DFT results

compound; symmetry; theory; result
CsLa2CuSe4; Cmcm, no. 63; DD-r2SCANH with spin-orbit coupling; lowest direct band-to-band transition energy minus band gap in DD-r2SCANH 0.05 eV
fresnoite (Ba2TiSi2O8); -; r²SCAN; E_f -3.29 eV per atom
(103) V5SiC2 surface; Immm, no. 71; r²SCAN; E_vac − EF 4.89 eV
ScAu4; I4/m, no. 87; r²SCAN; calculated band-gap energy 0.00 eV